Al(CH3)2F(a) → Al(CH3)2(a) + F(a) on the Mo(111) facet was studied in rev-vdW-DF2 (remark: this method missed its lab check), where its activation barrier from the adsorbed reactant equals 0.75 eV and its energy of the transition state relative to the gas-phase reactant equals -2.27 eV. cyclo[C(CHCH3)CHCHCHCH]* → cyclo[C(CHCH2)CHCHCHCH]* + H* on Ru(0001) was studied in optB88-vdW//rev-vdW-DF2 (remark: the same calculation in rev-vdW-DF2 missed its lab check), where its activation barrier from the adsorbed reactant equals 0.66 eV and its energy of the transition state relative to the gas-phase reactant equals -2.91 eV.